DFT results

Within B2GP-PLYP-D3(BJ)//ωB97X-D3(BJ), gaseous GeMe2Cl2 (name: dichlorodimethylgermane) (remark: not checked against measurements) is found to have a vertical ionization energy of 10.59 eV, an adiabatic IP of 10.06 eV, an EA_ad of 0.58 eV and a first VDE of the corresponding monoanion of 2.61 eV.
Within transition-state theory on ωB97M(2)//PBE0-D3(BJ), the gas-phase reaction BH3 + H2O → BH2(OH) + H2 (remark: not checked against measurements; the barrier from the reactants' complex may be much higher) is found to have a log10(k_obs/s⁻¹) under pseudo-first-order conditions, 100 Pa co-reactant, 200 °C of -1.2, a log10(k_obs/s⁻¹) under pseudo-first-order conditions, 100 Pa co-reactant, 300 °C of -0.4 and a log10(k_obs/s⁻¹) under pseudo-first-order conditions, 100 Pa co-reactant, 400 °C of 0.2.